Q: What does MACE-MPA-0 (machine-learned potential) give for monoclinic Cu₂ZnY₂Se₅ (Cm, no. 8)?
A: The mean atomic volume is 25.0 Å³ per atom.